compound; symmetry; system; functional; remark; result
atomic I adsorbed on Al-terminated θ-CuAl2(001) precovered with 10.9 Al per nm²; -; 1.46 nm² cell; rev-vdW-DF2; -; shortest I-Al distance (adsorbate I, surface Al) 2.67 angstrom
initially bare amorphous Al2O3, after adsorbing 9.9 HCl per nm²; -; 1.11 nm² cell; r2SCAN+rVV10; "a rebuilt layer, which a real surface needn't reach; from a provisional projection; one patch of a glass that a learned potential made"; "mean Al–O back-bond ICOHP on the unmodified surface (bonds that stay intact, surface Al later lifted and bonded to 3 added Cl) -4.88 eV; mean ICOHP of unbroken Al–O backbonds after surface modification (lifted surface Al bound to 3 added Cl) -4.87 eV"
amorphous SiO2 with 4.1 OH per nm²; -; Hf atom (bonded to 4 O, and to O of the surface) of intact adsorbed Hf(OMe)4, coverage 0.69 per nm²; r2SCAN on r2SCAN+rVV10 geometries; "one small patch, and a learned potential made the glass; the surface is metastable, as it has a lower form"; "Hf Bader charge (ground state) 2.57 e; Q_Bader of Hf (final state, incl. core-hole charge) 2.71 e; screening electrons gained by the adsorbate with the core hole (Bader count, which overstates charge transfer) 0.14"
Si(100)-(2×1):H with one H per dimer atom; -; reaction Si-H* + SiH3(NSi2H6) → Si-SiH3* + disilazane, A = 1.18 nm², P = 10 Pa; transition-state theory on r2SCAN+rVV10; this method missed its lab check on sticking probabilities; "log10 of the net turnover frequency in s⁻¹ at 150 °C, neglecting competing reactions -17.3; log10 of the net turnover frequency in s⁻¹ at 250 °C, neglecting competing reactions -14.2; log10 of the net turnover frequency in s⁻¹ at 350 °C, neglecting competing reactions -12.0; log10 of the net turnover frequency in s⁻¹ at 450 °C, neglecting competing reactions -10.5"
Cl at the Al site in the (111)-oriented Al3Sc/TiN coincidence-lattice interface with Ti-terminated TiN; -; energetically preferred site, 0.87 nm² of interface per solute atom, 1:4 surface cells matched at 0°, mismatch strain of -3.4% and -3.4% taken up by TiN; r²SCAN; an idealized interface, with no sites tried inside the TiN; "nearest Ti neighbour distance from the Cl solute 2.43 angstrom; nearest Sc neighbour distance from the Cl solute 2.89 angstrom; nearest Al neighbour distance from the Cl solute 3.05 angstrom; Bader charge of the chlorine solute -1.03 e; Hirshfeld magnetic moment of the Cl solute 0.00 Bohr magnetons; site volume of the Cl solute from Voronoi tessellation 17.4 Å³"
amorphous In-Zn mixed oxide with a molar In-to-Zn ratio of 1:3; -; "Zn atom (bonded to 3 O; to 5 O without the defect; 2.44 Å from the defect) at interstitial H (charge -1; as a hydroxyl; nearest metals Zn at 2.3 Å, Zn at 2.4 Å, Zn at 2.5 Å, Zn at 2.7 Å and Zn at 2.9 Å)"; r²SCAN; "not checked against measurements; a learned potential made the glass; it may ionize in a larger cell; metals trap two of the electrons, and in HSE06 such forms are almost never as stable as charge +1; includes a lasting rearrangement of the glass; without the cell's charged background, about 0.2 eV higher per unit of positive charge; with the core hole its sign may differ"; "initial-state contribution to the Zn 1s binding energy shift from the average over Zn atoms in the defect-free film 0.43 eV; initial-state chemical shift of the Zn 1s XPS binding energy from the same atom's defect-free value 0.81 eV"
the aqueous cleavage of the Si-O bond of Si(OSiH3)2(NH2)-OSiH3 (a cluster model of silicon oxynitride) by acid hydrolysis with H3O⁺; -; 3 further explicit waters, etchant at 1 mol/L, associative path; ωB97M-V/C-PCM//B3LYP-D4; "this method missed its lab check; in ωB97M-V/SMD it lies below a neighboring minimum, so is no barrier from that side"; relative Gibbs energy of the third transition state (hydrogen transfer, 25 °C, separated reactants = 0) 15.1 kJ/mol
adsorbed Cl atom on the Pt(111) surface; -; 2.1 × 10¹⁴ Cl atoms/cm², lowest-energy position; rev-vdW-DF2; this method missed its lab check on pure metals; adsorption energy (Cl taken from gaseous HCl minus ½ H2, negative if exothermic) -0.60 eV
Pd5SeZn; P4/mmm, #123; r2SCAN lattice parameters and atomic positions; HSE06 + Boltzmann transport with a constant mean free path; the same calculation in r2SCAN missed its lab check; "apparent carrier concentration from the magnitude of the mean Hall coefficient at 295 K 1.03 ×10²² cm⁻³; μ_H(295 K) per nm of mean free path 1.94 cm²/(V s)"
polar orthorhombic (Pca21) ZrO2 with Lu on 6.25% of the cation sites and compensating vacancies on 1.56% of the O sites; -; (111) film at +2% biaxial strain, one quasi-random Zr30Lu2O63 cell, single domain, axis 1 the long one and 3 along the polarization as counted from fluorite; LDA; not checked against measurements; effective piezoelectric coefficient d33,f of a clamped film along the film normal 2.44 pm/V
m-HfO2; -; vanadium at the Hf position, net magnetization 0 μB (q = +1), 1 μB (q = 0); HSE06; -; "configuration-coordinate difference ΔQ between the q = +1 and q = 0 equilibrium geometries 3.27 amu^½ Å; max. atomic displacement, +1/0 0.29 angstrom"
the gas-phase dissociative ionization e⁻ + Et2S2 → CH3CH2SSCH2CH2⁺ (rearranged) + H + 2 e⁻; -; parent molecule: diethyl disulfide; PBE0-D3(BJ)//ωB97X-D3(BJ); not checked against measurements; thermochemical threshold E_th(0 K) 10.35 eV